Simulation summary

Sr2AgSn5 [I4mm]
functional: DFT-r2SCAN
unscreened intraband plasma energy: 4.19 eV
minimum Drude plasma frequency over polarization directions: 2.41 eV
energy of the lowest-lying plasmon: 11.95 eV
−Re(ε)/Im(ε) at a wavelength of 633 nm: 0.27
fraction of incident sunlight absorbed by an opaque specimen: 35 %
luminous transmittance T_lum for a 10 nm thin film: 23 %

CaNd2S2F4 [I4/mmm]
functional: DFT-r2SCAN
electron effective mass m_n* (density of states): 0.53 m_e
effective density of states in the conduction band at room temperature: 9.6e+18 per cm³
splitting between the lowest and second-lowest conduction bands: 0.61 eV
hole effective mass: 0.63 m_e
hole density-of-states effective mass: 2.6 m_e
valence-band effective DOS at room temperature: 1e+20 per cm³

Ni5GaBi [P4/mmm]
functional: DFT-r2SCAN
ε_2^inter(0.5 eV): 72
ε_2^inter(0.75 eV): 106
ε_2^inter(1 eV): 67
ε_2^inter(1.25 eV): 52
ε_2^inter(1.5 eV): 34
ε_2^inter(2 eV): 19

RbTlIrF6 [P-31c]
functional: DFT-r2SCAN
basal-plane hole effective mass: 19 m_e

BaIr2PdGa4 [R-3m]
functional: DFT-r2SCAN
barium 5p occupation number per atom: 5.9
Ba 5p-band center vs. E_F (occupied states): -13.60 eV
iridium 5d occupation number per atom: 8.1
Ir 5d-band center vs. E_F (occupied states): -2.71 eV
palladium 4d occupation number per atom: 9.2
Pd 4d-band center vs. E_F (occupied states): -3.89 eV

Sc4CNS2 [P-3m1]
functional: DFT-r2SCAN
ΔE_f: -1.83 eV/atom

Rb2POF5 [I4mm]
functional: DFT-r2SCAN
m_e*: 0.57 m_e

Tl2Ba3SrCu2HgO10 [I4mm]
functional: DFT-r2SCAN
volume: 16.5 A^3/atom